Calculations on Mg<sub>2</sub>VO<sub>7</sub>P (Cm, no. 8) with r²SCAN yield a maximum longitudinal piezoelectric modulus e of 2.18 C/m2, a highest longitudinal piezoelectric charge constant d of 24.3 pC/N, a max. shear d coefficient of 26.8 pC/N, a magnitude of the hydrostatic piezoelectric strain constant of 9.8 pC/N, a longitudinal piezoelectric g constant maximised over direction of 136 mV m/N and a max. coupling kt² of 21.6 %.
With r2SCAN+U and HSE06, we obtain for VAs<sub>2</sub>O<sub>7</sub> (P2<sub>1</sub>, no. 4) a maximum longitudinal piezoelectric modulus e of 0.38 C/m2, a highest longitudinal piezoelectric charge constant d of 5.5 pC/N, a max. shear d coefficient of 13.1 pC/N, a magnitude of the hydrostatic piezoelectric strain constant of 3.7 pC/N, a longitudinal piezoelectric g constant maximised over direction of 59.5 mV m/N and a max. coupling kt² of 1.5 %.